Computed values

Fr2NaGaCl5F in I4mm, No. 107 / TASK / computed E_gap: 4.94 eV